Calculated properties

crystal  symmetry  theory  elastic modulus C44 [GPa]  Hill-averaged Poisson ratio  polycrystalline P-wave velocity [km s⁻¹]  transverse wave speed cT in a polycrystalline solid [km s⁻¹]  Debye temperature from elastic wave velocities [K]
SrCd3Ga  I4mm  MACE-MPA-0 (machine-learned potential)  21.36  0.303  3.073  1.633  183.4
rhombohedral H4SnNBr3  R3, rhombohedral  MACE-MPA-0 (machine-learned potential)  3.62  0.343  2.285  1.117  130.8